| Crystal | Case | Method | Remark | Result |
|---|---|---|---|---|
| decomposition of surface-bound WI2 to surface-bound WI and iodine adatom on W(110) | - | rev-vdW-DF2 | this method missed its lab check; a bond is so stretched that an adsorbate may be little more than its pieces; the barrier may be too low, as DFT didn't follow the whole path; the top lies below the separated reactants or products | activation barrier from the adsorbed reactant 0.14 eV |
| reaction Cu(P(CH3)3)(acac)* → Cu(CH3C(O)CHC(CH2)O)(P(CH3)3)* + H* on Al-terminated θ-CuAl2(001) precovered with 5.5 CH3 per nm² | 1.83 nm² cell, acac: acetylacetonate | optB88-vdW//rev-vdW-DF2 | the same calculation in rev-vdW-DF2 missed its lab check on clean surfaces' barriers; the surface itself rearranges; the layer rearranges into a higher form than its reference, and a lower one may exist; it may split as it lands | activation barrier from the adsorbed reactant 1.58 eV |
| decomposition of *CCO to *CO and *C on O-modified Mo(321) (O adatom coverage 18.9 nm⁻²) | supercell area of 1.11 nm² | RPBE//rev-vdW-DF2 | the surface itself rearranges; the layer rearranges into a lower form than its reference; an adsorbed state may be short-lived; the layer has a lower arrangement that the search missed; counts from the reactant's rearranged layer; may include a further rebuilding of the surface | activation barrier from the adsorbed reactant 1.91 eV |
| the reaction SiH* → H* + Si* on Si-terminated Mo3Si(110) precovered with 5.9 O per nm² | 1.35 nm² cell | optB88-vdW//rev-vdW-DF2 | the same calculation in rev-vdW-DF2 missed its lab check on clean surfaces' barriers; the layer rearranges into a higher form than its reference, and a lower one may exist | activation barrier from the adsorbed reactant 0.50 eV; reverse activation barrier from the separately adsorbed products 0.34 eV; energy of the transition state less that on the clean surface, both relative to the gas 0.32 eV |